Calculated properties

| Compound | Space group | Case | Functional | Remark | Result | lab value |
|---|---|---|---|---|---|---|
| Po2Bi2S | R-3m | sheet, 1 layer | r2SCAN+D3(BJ) | - | electron affinity 4.19 eV | - |
| VNi | P4/nmm | (101) surface, 10.3 Å film | DFT (r2SCAN) | - | density of states within about 0.2 eV of the Fermi level 1.065 states/eV per atom | - |
| tetragonal H1 I2 K1(100) surface | #140 | 11.8 Å film | vdW-DF3-opt1 | - | ionization energy 6.28 eV | - |
| monoclinic Hg2 Mg1 S1 Se5 Zn3 | #8 | - | PET-OMAD-S (machine-learned potential) | - | shear modulus (Hill average) 19.67 GPa; Young's modulus (Hill average) 52.85 GPa; highest zone-centre vibration of the computed cell 342.0 cm⁻¹; energy of mixing from Hg2Zn4SSe5 and Hg2Mg4SSe5 in the Cm structure 1.092 meV/atom; Poisson's ratio (Hill average) 0.344; longitudinal speed of sound in a polycrystal 3.725 km/s | - |
| tetragonal Ba1 O6 Ta2 | #123 | neutral Va(Ta), 36-atom cell | B3PW91 | doubtful: the moment doesn't fit the electron count, so bands are partly filled on this k-mesh | calculated widest gap near the Fermi level 1.722 eV; calculated gap between filled and empty levels 0.000 eV; net spin moment of the cell 0.500 μB; largest spin moment on one atom 1.424 μB | undoped Ba1 O6 Ta2 (orthorhombic): band gap 4.1 eV |
| FeSbSe | P21/c | - | DFT (PBEsol) | - | formation energy -0.38 eV per atom | - |
| tetragonal Cu1 In5 | #140 | Fe(Cu), 1 in 4 | DFT (PBEsol) | - | lattice constant a 7.018 Å; lattice constant c 10.95 Å; mean distance from the doped site to its 10 nearest neighbours 2.825 Å; change in volume per atom -1.427 % | - |
| tetragonal Lu2 O5 Sr3 Te1 | #123 | - | hybrid DFT (HSE06) | - | volume 19.1 Å³ per atom | - |
| monoclinic Mg1 Pb3 Se5 Sn1 | #8 | - | DFT (PBEsol) | - | calculated band gap 0.21 eV | - |
| Br1 Cl1 Zr1 | - | 2D sheet | HISS | - | ionization energy 4.97 eV | - |
| Ni3Si | I4/mmm | (100) surface, 7.0 Å film | MACE-MPA-0 (machine-learned potential) | - | surface energy 2.48 J/m² | - |
| orthorhombic O3 Sn1 Sr1 | #74 | As(Sn), 1 in 6 | hybrid DFT (HSE06) | - | calculated widest gap near the Fermi level 2.186 eV; calculated gap between filled and empty levels 0.000 eV | undoped O3 Sn1 Sr1 (perovskite, Pnma): optical gap 4.06 eV |
| monoclinic Al1 B6 In1 N6 P2 | #5 | - | r2SCAN+D3(BJ) | - | volume 22.4 Å³ per atom | - |
| K2AgCoH6 | P-3m1 | (11-20) surface, 11.2 Å film | HLE17 | - | calculated band gap 2.36 eV | - |
| Zn6Sb3AsO12 | Pc | - | DFT (PBEsol) | - | mean distance from As to its 3 nearest neighbours 1.796 Å; mean distance from Sb to its 3 nearest neighbours 1.969 Å | - |
| cubic Co1 Mn1 Si1 V1 | #216 | Nb(V), 1 in 8 | BEEF-vdW | doubtful: it includes the strain energy of another functional's geometry | substitution energy 0.60 eV | - |
| orthorhombic Li2 Tl1 | #63 | Ag(Tl), 1 in 12 | DFT (PBEsol) | - | substitution energy 0.36 eV | - |
| orthorhombic As1 Ga5 N2 P2 | #44 | - | DFT (PBEsol) | doubtful | hole mass (harmonic mean over directions) 0.172 m_e | - |
| orthorhombic O2 Si1 | #58 | N(O) (site 1 of 3), 6.25% N | DFT (PBEsol) | - | net spin moment of the cell 1 μB; largest spin moment on one atom 0.565 μB | - |
| La2Zr2O7 | Fd-3m | Sc substituting for La, 1 in 8 | r2SCAN+D3(BJ) | - | calculated widest gap near the Fermi level 4.534 eV; calculated gap between filled and empty levels 4.534 eV | - |
| CsNaPtAs2 | Cmcm | (100) surface, 10.2 Å film | DFT (r2SCAN) | - | surface energy 0.37 J/m² | - |
| hexagonal Bi1 P1 Ti2(112̄0) surface | #194 | 9.1 Å film | vdW-DF2 | - | work function 4.22 eV | - |
| kyanite (Al₂SiO₅) | #2 | Ru(Si) (site 1 of 2), 1 in 4 | vdW-DF-cx | doubtful: it includes the strain energy of another functional's geometry | substitution energy 8.03 eV | - |
| Na3Ca2BiO6 | Fddd | - | DD-r2SCANH | - | calculated gap between filled and empty levels 4.317 eV | - |